Computed values

The (110) surface plane of zinc-blende ZnO (t_film = 4.8 Å) was studied in PBEsol+D3, where its surface energy equals 1.63 J/m².
The (110) surface of zinc-blende InSb (F-43m) (13.7 Å film) was studied in DFT-LDA, where its surface energy equals 0.52 J/m².
The (111) surface plane of Co (cobalt) (Fm-3m, cubic) (t_film = 10.0 Å) was studied in GGA-PBEsol, where its surface energy equals 2.51 J/m². In experiments on Co (Fm-3m), the mean surface energy is 1.95 J/m² (solid at melting point).
Within vdW-DF-cx, the (100) surface plane of B3NP2 (Imm2, orthorhombic) (t_film = 4.5 Å) (remark: doubtful: it includes the strain energy of another functional's geometry) is found to have a surface energy of 1.90 J/m².